With hybrid DFT (HSE06), we obtain for Rh replacing Ti (Rh_Ti) in antiferrodistortive strontium titanate (spin-polarized, total moment 1 μB at charge state 0 and 0 μB at charge state -1) (remark: depends on the cell's size; may include a distortion of the host itself) a transition level above valence band (0/-1) of 1.27 eV and a transition level below conduction band (0/-1) of 2.09 eV.
Calculations on C2/m β-Ga₂O₃ with 4.17% Te-for-Ga substitution (1.6×10²¹ dopants per cm³) (neutral dopants periodically arranged on C_s sites with 6-fold oxygen coordination, undoped lattice constants from r2SCAN, SOC omitted) with DFT (r2SCAN) (remark: not checked against measurements; another form is close in energy, and other methods may prefer it) yield a calculated mean energy of the majority-spin Te p level in the gap (above the valence band edge) of 3.22 eV, a calculated bottom of the majority-spin Te p level in the gap (above the valence band edge) of 3.07 eV, a calculated top of the majority-spin Te p level in the gap (above the valence band edge) of 3.32 eV, a filling of the majority-spin Te p level in the gap of 100 % and a share on Te of the majority-spin Te p level in the gap of 52 %.
Calculations on CH3CHNCH3 adsorbed on Al/Cu-terminated η2-CuAl(001) (axes b < c < a) with detailed balance with unit sticking on RPBE//rev-vdW-DF2 (remark: the same calculation in rev-vdW-DF2 missed its lab check on binding energies) yield a log10 of the desorption rate constant in s⁻¹ (200 °C) of 10.7, a log10 of the desorption rate constant in s⁻¹ (300 °C) of 12.0 and a log10 of the desorption rate constant in s⁻¹ (400 °C) of 12.9.
Calculations on an F atom (bonded to Si of the surface; F-surface Si 1.64 Å) of reacted F2 (split into 2 × F (on Si)) on chlorine-passivated Si(111) surface with one Cl per outermost Si atom (0.87 nm⁻² coverage) with HSE06 ΔSCF on r2SCAN+rVV10 geometries (remark: other products may be lower) yield a core-level F 1s binding energy (from the vacuum level of the adsorbate-free surface, calibrated to one measured line) of 691.54 eV.
Calculations on Ni replacing Si (Ni_Si) in disilicon dinitride oxide (space group #36) (charge -2, spin 1, about C1 symmetry, nucleus: Ni with 1 O at 1.88 Å and 3 N at 1.93 to 1.96 Å, part of the defect and with the most spin) with hybrid DFT (HSE06) (remark: transition-metal guests' couplings missed their lab check; much of the isotropic part may be the PAW potential's error; the orbital term is left out, and may be large) yield a principal ⁶¹Ni hyperfine value (smallest in size) of 30.7 MHz, a principal ⁶¹Ni hyperfine value (middle in size) of 43.2 MHz, a principal ⁶¹Ni hyperfine value (largest in size) of 68.4 MHz and a core-polarization part of the isotropic ⁶¹Ni hyperfine coupling of 83.4 MHz.
Calculations on Ta on Hf's site next to interstitial H in monoclinic HfO2 (space group P21/c) (net spin 1 μB at charge +1 and 0 μB at charge 0, in a metastable form at charge +1) with DD-r2SCAN (remark: one charge is never the lowest (negative U); a lower electronic state was found; the carrier changes its orbital on the way; one vibration describes it poorly; such barriers missed their lab check, and real ones can be far lower) yield a Marcus capture barrier (electron capture at charge +1) of 0.01 eV.
With DD-PBE0 on HSE06 geometries, we obtain for the Hf–P complex (Hf_Ge–P_Ge) in α-quartz germanium dioxide (space group #152) (charge 0, spin 1/2, about C1 symmetry, nucleus: Ge with 3 O at 1.77 to 1.79 Å, with the most spin) (remark: this charge is never the stable one) a quadrupole coupling eQVzz/h of ⁷³Ge of 8.89 MHz and a net spin on the atom (in its Voronoi cell) of 0.539 electrons.
Calculations on Co at the coincidence interface of Rh(111) with bcc Ta(110) (one solute atom per 0.75 nm², matched at 6:5 surface cells, rotated by 19.5°, Ta strained by -0.4% and -2.4%) with DFT (r2SCAN) (remark: not checked against measurements; an idealized interface, with no sites tried inside the Ta; the host has moments that may be an artifact; the conductor would break within itself first) yield a free-surface segregation energy from a substitutional site in bulk Rh (negative if bound) (solute on the Ta fracture surface) of 0.04 eV.
With HISS, we obtain for self-trapped holes (a peroxide at charge +2) in amorphous InGaZnO4 (cooled at 270 K/ps) (on atoms near (within a few Å of) an O site of the highest valence state, which started with Zn bonds of 1.94, 1.99 and 2.00 Å and one In bond of 2.22 Å) (remark: a learned potential made the glass; not checked against measurements, and a related check on crystals missed; one site in one model) a transition level below conduction band (+2/0) of 1.63 eV and a transition level above valence band (+2/0) of 1.88 eV.
With r2SCAN+rVV10, we obtain for the reaction N2H4(g) + H* → N2H3* + H2(g) (exchange with a surface group; the molecule's H atom bonds to the surface group's H atom, and the rest of the molecule stays on the surface) at a surface Al atom on AlN (0001) surface, H-covered (0.75 ML H (per top-layer atom), cell area 1.00 nm²) (remark: other bonds change too) a zero-point correction to the reaction energy (from the separated reactants to the separated products) of -0.12 eV.
Calculations on the insertion channel of the gas-phase SiCl₂ + W(CH₃)₆ reaction leading to W(SiCl₂CH₃)(CH₃)₅ with PW6B95-D3(BJ)//ωB97X-D3(BJ) (ωB97X-V for some structures) (remark: the same calculation in ωB97M-V missed its lab check on activation energies) yield an activation enthalpy at 298 K (from separated reactants, singlet path) of -16.1 kJ/mol.
With r2SCAN+rVV10//rev-vdW-DF2, we obtain for HCOOH* → HCOO* + H* on Ru(10-15) with 1.2 nm⁻² of preadsorbed 1,3-cyclohexadiene (1.69 nm² cell, chd: 1,3-cyclohexadiene) (remark: the same calculation in rev-vdW-DF2 missed its lab check on clean surfaces' barriers; any barrier to entering the layer is left out) an energy of the transition state relative to the gas-phase reactant of -0.94 eV.